Calculated properties

Ba2FeReO6 (barium iron rhenium oxide) in I4/mmm
functional: r2SCAN+U
nearest neighbours (Re–O): 1.91 Å
nearest neighbours (Fe–O): 2.05 Å
nearest neighbours (Ba–O): 2.86 Å